| formula | symmetry | system | theory | remark | result |
|---|---|---|---|---|---|
| tetragonal BaPdAlSi2 | I-4m2 | lanthanum replacing barium (LaBa), 1 in 5 | WC | doubtful: it includes the strain energy of another functional's geometry | energy of substitution -1.15 eV |
| NbAu4 | R-3m | (10-11) surface, 10.0 Å film | BEEF-vdW | doubtful: it includes the strain energy of another functional's geometry | E_surf 0.99 J/m^2 |
| L12 TaCo3 | - | manganese replacing tantalum (MnTa), 1 in 8 | MACE-MPA-0 (machine-learned potential) | - | energy of substitution 1.35 eV |
| triclinic BaH2SiP4O14 | P-1 | germanium replacing phosphorus (GeP) (site 2 of 2), 1 in 8 | DFT (PBEsol) | - | cell spin magnetic moment 1 Bohr magnetons; largest on-site spin moment 0.232 Bohr magnetons |
| tetragonal W3MoGe4Si4 | P4mm | neutral vacancy on the molybdenum sublattice (VMo), 48-atom cell | optB88-vdW | - | D(E) averaged from about 0.4 eV below to about 0.4 eV above E_F 0.216 states/eV per atom |
| triclinic CuTe2Se2 | P-1 | neutral vacancy on the tellurium sublattice (VTe), 30-atom cell | DFT (r2SCAN) | - | D(E) averaged from about 0.4 eV below to about 0.4 eV above E_F 0.413 states/eV per atom |
| PtN2 | Pa-3 | Ga substituting for N, 1 in 16 | DFT (r2SCAN) | - | a-axis length 4.934 Å; mean dopant–nearest-neighbour distance 1.790 Å; volumetric strain based on volume per atom 6.687 % |
| SrIrZn2 | R-3m | (11-20) surface, 6.4 Å film | DFT (r2SCAN) | doubtful: the cell's symmetry or starting geometry may have kept it from a lower structure | E_surf 1.16 J/m^2 |
| monoclinic MgZn5SSe5 | Pm | - | DFT (PBEsol) | - | cell volume per atom 22.4 Å3/atom |
| tetragonal Mg4Pt5Al | P4/mmm | zinc replacing aluminum (ZnAl), 1 in 4 | PET-OMat-S (machine-learned potential) | - | energy of substitution 0.93 eV |
| rhombohedral Hf3NbAl8 | R3m | neutral vacancy on the hafnium sublattice (VHf) (next to 12 Al and 4 Hf), 48-atom cell, from the pure elements | r²SCAN+SOC | doubtful: it includes the strain energy of another functional's geometry | E_f 3.10 eV |
| cubic CmO2 | Fm-3m | (1 1 0) facet, 9.5 Å film | LDA+U | doubtful | D(E) averaged from about 0.2 eV below to about 0.2 eV above E_F 0.657 states/eV per atom; degree of spin polarisation around E_F 100 % |
| BaSr2LaIn4 | I4/mmm | - | hybrid DFT (HSE06) | - | D(E) averaged from about 0.4 eV below to about 0.4 eV above E_F 0.494 states/eV per atom; mixing enthalpy with respect to P4/mmm Sr3LaIn4 and P4/mmm Ba3LaIn4 2.472 meV atom⁻¹ |
| hexagonal AgIn3 | P-6m2 | (11-20) facet, 8.1 Å film | hybrid DFT (HSE06) | - | calculated energy band gap 0.00 eV |
| trigonal W2MoS5Te | P3m1 | neutral vacancy on the sulfur sublattice (VS) (site 3 of 5), 36-atom cell, from the pure elements | r²SCAN+rVV10 | doubtful: it includes the strain energy of another functional's geometry | E_f 3.76 eV |
| tetragonal TaSi2C3 | I-4m2 | (1 0 0) facet, 7.9 Å film | MS1 | - | work function φ 4.29 eV |
| monoclinic TaIrO4 | C2/m | (1 0 0) facet, 17.8 Å film | hybrid DFT (HSE06) | - | calculated E_g^dir 2.504 eV |
| monoclinic TiS2I2 | C2/m | neutral vacancy on the sulfur sublattice (VS) (site 1 of 2), 30-atom cell | HSE06+D3 | - | calculated largest spacing between adjacent energy levels near the Fermi level 1.736 eV; calculated E_LUMO − E_HOMO 1.736 eV |
| rhombohedral MgMn2F6 | R-3 | (0001) facet, 10.1 Å film | DFT (r2SCAN) | - | E_surf 0.15 J/m^2 |
| monoclinic CuZrBr6 | C2 | neutral vacancy on the zirconium sublattice (VZr), 32-atom cell, from the pure elements | r²SCAN+D3(BJ) | - | E_f 9.84 eV |
| tetragonal GaAl2P2Sb | I-4m2 | - | PET-OMat-S (machine-learned potential) | - | bulk modulus B_0 66 GPa |
| Zr2Se3Te | - | free-standing 2D crystal | rMGGAC | - | ionization energy 5.83 eV |
| tetragonal FeCo2Pt | P4mm | - | PET-OMat-S (machine-learned potential) | - | cell volume per atom 12.5 Å3/atom |
| trigonal Pt3TeS2Se3 | P3m1 | neutral platinum-on-selenium antisite (PtSe) (site 2 of 3), 36-atom cell | BEEF-vdW | - | D(E) averaged from about 0.4 eV below to about 0.4 eV above E_F 0.259 states/eV per atom |